| Formula | Space group | Theory | Result |
|---|---|---|---|
| Cs2SbH | Pnma, No. 62 | r²SCAN+rVV10 | distance between the nearest antimony and hydrogen atoms 1.74 Å; distance between the nearest cesium and hydrogen atoms 3.24 Å |
| C12H12Br2CdN2 | C2/c, No. 15 | r²SCAN+rVV10 | distance between the nearest hydrogen and carbon atoms 1.08 Å; distance between the nearest nitrogen and carbon atoms 1.33 Å; first-neighbor distance r(C–C) 1.38 Å; distance between the nearest nitrogen and cadmium atoms 2.35 Å; distance between the nearest cadmium and bromine atoms 2.69 Å |